First-principles data

Cd2SnGeP4 (I-4) was studied in r2SCAN meta-GGA, where its mass density equals 4.68 g/cm3, its energy above the convex hull of competing phases equals 4 meV atom⁻¹ and its cohesive energy Ec equals 3.02 eV per atom.

Within r2SCAN meta-GGA, ZrTaN₂ (No. 194) is found to have a mass density of 11.09 g/cm3, an energy above the convex hull of competing phases of 146 meV atom⁻¹, a cohesive energy Ec of 7.32 eV per atom and a DOS(EF) of 0.45 per eV per atom.

(COS)(CO₂)₈ (No. 8) was studied in r²SCAN+D3, where its mass density equals 1.66 g/cm3 and its energy above the convex hull of competing phases equals 27 meV atom⁻¹.

Sc₇O₈ (No. 225) was studied in r2SCAN meta-GGA, where its mass density equals 4.28 g/cm3, its cohesive energy Ec equals 6.74 eV per atom and its DOS(EF) equals 0.305 per eV per atom.

Within r2SCAN meta-GGA, KBaBi₂Nb₃O₁₂ (No. 8) is found to have a mass density of 6.66 g/cm3 and a cohesive energy Ec of 5.75 eV per atom.

Ca₄InBi (No. 26) was studied in r²SCAN+rVV10, where its mass density equals 4.15 g/cm3, its energy above the convex hull of competing phases equals 11 meV atom⁻¹, its cohesive energy Ec equals 3.04 eV per atom and its DOS(EF) equals 0.03 per eV per atom.

RaWS₄ (No. 125) was studied in r2SCAN meta-GGA, where its mass density equals 4.44 g/cm3, its energy above the convex hull of competing phases equals 55 meV atom⁻¹ and its cohesive energy Ec equals 4.75 eV per atom.

BiMg₂AlMo₆O₂₄ (No. 7) was studied in r2SCAN meta-GGA, where its mass density equals 3.73 g/cm3, its energy above the convex hull of competing phases equals 44 meV atom⁻¹ and its cohesive energy Ec equals 5.44 eV per atom.

Within r²SCAN+rVV10, NaPrTe2 (Fd-3m) is found to have a mass density of 5.22 g/cm3 and an energy above the convex hull of competing phases of -67 meV atom⁻¹.

Sn₂S₃ (No. 166) was studied in r²SCAN+rVV10, where its mass density equals 4.80 g/cm3, its cohesive energy Ec equals 3.68 eV per atom and its DOS(EF) equals 0.23 per eV per atom. When Sn2S3 (ottemannite, Pnma) is measured, the density is 4.806 g/cm³ (calculated from X-ray cell).

Ag2MgSiSe4 (I-4) was studied in r²SCAN+rVV10, where its mass density equals 4.90 g/cm3, its energy above the convex hull of competing phases equals 32 meV atom⁻¹ and its cohesive energy Ec equals 3.56 eV per atom.

GaTa₃Se₆ (No. 182) was studied in r2SCAN meta-GGA, where its mass density equals 7.47 g/cm3, its energy above the convex hull of competing phases equals 33 meV atom⁻¹, its cohesive energy Ec equals 5.02 eV per atom and its DOS(EF) equals 0.47 per eV per atom.